First-principles data

Compound & Space group & Case & Functional & Remark & Result \\
\hline
LaYSbO₂ & I4mm & - & DFT (r2SCAN) & - & unit cell dimension a 3.942 angstrom; c lattice constant 13.70 angstrom; ρ 5.952 g cm⁻³; mean nearest-neighbour (NN) spacing 2.524 angstrom \\
MgIr₂Sn₂ & P3̄m1 & +1.5% (112̄0) biaxial strain, out-of-plane dimension fixed & DFT (r2SCAN) & - & softest optical mode frequency at q = 0 (negative if unstable) 70.19 cm^-1 \\
MgTlO₆I & P312 & at 12 GPa & hybrid DFT (HSE06) & - & unit cell dimension a 5.068 angstrom; c lattice constant 4.518 angstrom; ρ 7.463 g cm⁻³; mean nearest-neighbour (NN) spacing 1.907 angstrom; smallest first-neighbour distance of oxygen 1.851 angstrom; first-shell O bond distance (max.) 1.995 angstrom \\
Ga₄PAs₃ & P4̄m2 & - & DFT (PBEsol) & without LO-TO splitting & ω_max(Γ) 349 cm^-1 \\
chalcopyrite CdSnAs2 & I-42d & -1.5% biaxial strain in the (100) plane & hybrid DFT (HSE06) & - & mean atomic volume 28 A^3/atom \\
Ta₂Pd & P4/nmm & under +0.75% shear between [001] and [100] & DFT (r2SCAN) & - & mean nearest-neighbour (NN) spacing 2.744 angstrom; smallest first-neighbour distance of tantalum 2.708 angstrom; first-shell Ta bond distance (max.) 3.296 angstrom \\
Ta₅Zn & P6̄2m & - & hybrid DFT (HSE06) & - & mean atomic volume 18 A^3/atom \\
Hg₃Mg₂Se₅ & R3m & - & DFT (PBEsol) & without LO-TO splitting & ω_max(Γ) 295 cm^-1 \\